DFT results

We ran r2SCAN+rVV10 on BaGa2SnSe6 in C2/c and found that its CBM effective mass is 0.34 m0.
We ran r²SCAN on BaPd2SnAs in I4/mmm, no. 139 and found that its unscreened Drude ħω_p is 4.38 eV, its lowest principal unscreened plasma frequency is 3.05 eV, its lowest plasmon energy ħω_pl is 12.39 eV, its −ε′/ε″ (633 nm) is 0.25, its total solar absorptance of an opaque surface is 44 % and its daylight transmittance of a 10 nm film is 40 %.